Computed values

## SrTa2S6 (space group C2/m)
r²SCAN+rVV10 results
average Bader volume of Sr: 19.6 Å^3
average Bader volume of Ta: 12.5 Å^3
average Bader volume of S: 30.5 Å^3

## RaSi<sub>6</sub>ON<sub>8</sub> (space group Imm2, no. 44)
r²SCAN results
average Bader volume of Ra: 28.3 Å^3
average Bader volume of Si: 3.1 Å^3
average Bader volume of O: 13.8 Å^3
average Bader volume of N: 16.4 Å^3

## Zn<sub>3</sub>BeS<sub>4</sub> (space group R3m, no. 160)
r²SCAN results
average Bader volume of Zn: 12.7 Å^3
average Bader volume of Be: 2.3 Å^3
average Bader volume of S: 26.4 Å^3

## Cs<sub>2</sub>TlNi<sub>2</sub>F<sub>7</sub> (space group I4/mmm, no. 139)
r²SCAN+U results
average Bader volume of Cs: 32.1 Å^3
average Bader volume of Tl: 24.1 Å^3
average Bader volume of Ni: 8.9 Å^3
average Bader volume of F: 13.1 Å^3

## LaSc<sub>2</sub>ZrO (space group P4/mmm, no. 123)
r²SCAN results
average Bader volume of La: 26.1 Å^3
average Bader volume of Sc: 14.9 Å^3
average Bader volume of Zr: 34.5 Å^3
average Bader volume of O: 12.5 Å^3

## YMgInCl<sub>6</sub> (space group P-31c, no. 163)
r²SCAN+rVV10 results
average Bader volume of Y: 14.0 Å^3
average Bader volume of Mg: 5.5 Å^3
average Bader volume of In: 31.3 Å^3
average Bader volume of Cl: 34.0 Å^3

## TiRuAs (space group Pnma)
r²SCAN results
average Bader volume of Ti: 10.4 Å^3
average Bader volume of Ru: 17.3 Å^3
average Bader volume of As: 17.1 Å^3

## Ta5VSb2 (space group P-4m2)
r²SCAN results
average Bader volume of Ta: 17.0 Å^3
average Bader volume of V: 12.4 Å^3
average Bader volume of Sb: 22.4 Å^3

## La3YRh8 (space group R3m)
r²SCAN results
average Bader volume of La: 19.5 Å^3
average Bader volume of Y: 14.7 Å^3
average Bader volume of Rh: 18.5 Å^3

## Sc<sub>3</sub>B<sub>4</sub> (space group Immm, no. 71)
r²SCAN results
average Bader volume of Sc: 10.8 Å^3
average Bader volume of B: 12.8 Å^3

## LaSc2Cu2Ga2 (space group R-3m)
r²SCAN results
average Bader volume of La: 24.6 Å^3
average Bader volume of Sc: 12.7 Å^3
average Bader volume of Cu: 20.5 Å^3
average Bader volume of Ga: 25.2 Å^3

## Ba<sub>8</sub>Ag<sub>2</sub>In (space group C2/m, no. 12)
r²SCAN results
average Bader volume of Ba: 42.0 Å^3
average Bader volume of Ag: 52.3 Å^3
average Bader volume of In: 72.4 Å^3

## Cu3CrO6 (space group R3)
r²SCAN+U results
average Bader volume of Cu: 8.8 Å^3
average Bader volume of Cr: 6.5 Å^3
average Bader volume of O: 10.7 Å^3

## LaNiCuGa<sub>2</sub> (space group P4/nmm, no. 129)
r²SCAN results
average Bader volume of La: 21.6 Å^3
average Bader volume of Ni: 15.7 Å^3
average Bader volume of Cu: 17.2 Å^3
average Bader volume of Ga: 17.5 Å^3

## NaLiRuO<sub>3</sub> (space group C2/m, no. 12)
r²SCAN results
average Bader volume of Na: 7.2 Å^3
average Bader volume of Li: 3.2 Å^3
average Bader volume of Ru: 11.0 Å^3
average Bader volume of O: 13.2 Å^3

## Y<sub>3</sub>AgGeS<sub>7</sub> (space group P6<sub>3</sub>, no. 173)
r²SCAN results
average Bader volume of Ag: 17.3 Å^3
average Bader volume of Y: 14.7 Å^3
average Bader volume of Ge: 11.7 Å^3
average Bader volume of S: 25.4 Å^3